Simulation summary

CHGNet 0.3.0+D3(BJ) (machine-learned potential) predicts that a sheet of Hf4ZrSe10 (C2/m) (1 layer) has a cleaving energy of 0.43 J/m^2. HSE03 predicts that the (001) facet of ScLuY₂O₆ (P2₁/c) (slab thickness = 8.6 Å) has a calculated Eg (direct) of 4.062 eV. r²SCAN predicts that Ni₂Rh₈RuFe (Cm) has a magnetic moment of 0.68 Bohr magnetons per atom. MACE-MPA-0 (machine-learned potential) gives Pt₃Ru₂ (R-3m) (remark: without LO-TO splitting) a top zone-centre optical mode of 223 cm^-1. DFT-LDA gives the (010) surface of La3Bi7 (Cmmm) (13.1 Å film) a work function Φ of 3.89 eV. TM predicts that PtSeTe (P-3m1) has a density of electronic states g(E) within roughly 0.4 eV on either side of the Fermi level of 0.352 states/eV per atom. HSE gives the (001) facet of Al₂MnGe (Cmcm) (slab thickness = 15.7 Å) a density of electronic states g(E) within roughly 0.2 eV on either side of the Fermi level of 0.339 states/eV per atom, a spin polarization around the Fermi energy of -1.12 % and a largest local magnetic moment (spin contribution) of 3.002 Bohr magnetons. AM05 predicts that a neutral silver monovacancy in Zn₂AgSc (Fm-3m) (32-atom host supercell, chemical potentials taken from the elemental phases) (remark: doubtful: it includes the strain energy of another functional's geometry) has a formation energy of 2.60 eV. vdW-DF-cx gives phosphorus at the sulfur position in Ga₂S₂Te (I4₁md) (1 of 12 replaced) (remark: doubtful) a calculated largest gap near EF of 1.852 eV. r²SCAN gives the (10-10) facet of CoIr (P-3m1) (slab thickness = 4.6 Å) a density of electronic states g(E) within roughly 0.2 eV on either side of the Fermi level of 1.091 states/eV per atom, a spin polarization around the Fermi energy of -16.13 % and a largest local magnetic moment (spin contribution) of 2.125 Bohr magnetons. PBEsol+DMFT gives Al₇Ti₃ (P-1) a largest local d moment surviving at long times in the paramagnet of 0.134 Bohr magnetons and a largest instantaneous d-shell moment m_inst of 1.653 Bohr magnetons. PET-OMat-S (machine-learned potential) gives Sc₃SeS₂ (Immm) a volume of 18.7 Å³/atom. HSE gives a neutral zirconium monovacancy in a sheet of ZrS₂Br₂ (calculated in a cell of 30 atoms) an ionization potential of 6.52 eV. r²SCAN predicts that tungsten at the vanadium position in V₂Cu₃O₈ (P2₁/c) (1 of 4 replaced) (remark: not the ground state) has a total spin magnetic moment of the cell of 5 Bohr magnetons and a largest local magnetic moment (spin contribution) of 0.637 Bohr magnetons. r2SCAN+SOC predicts that a neutral Kr interstitial in Ba2Ag4BiAs3 (P-4m2) (30-atom cell) has a density of electronic states g(E) within roughly 0.4 eV on either side of the Fermi level of 0.240 states/eV per atom. optB88-vdW predicts that the (010) facet of AuCa₂Ge₂ (C2/m) (slab thickness = 6.6 Å) (remark: doubtful: it includes the strain energy of another functional's geometry) has an E_surf of 1.14 J/m^2.